At the PET-OMat-S (machine-learned potential) level, a neutral Br vacancy defect (VBr) in Cs2NaAsBr6 (Fm-3m) (30-atom cell, from the pure elements) shows a defect formation energy of 2.1 eV.
According to rev-vdW-DF2, a neutral Sb vacancy defect (VSb) (site 1 of 4) in InGa4AlSb6 (Cm) (36-atom cell, from the pure elements) (remark: doubtful: it includes the strain energy of another functional's geometry) has a defect formation energy of 1.7 eV.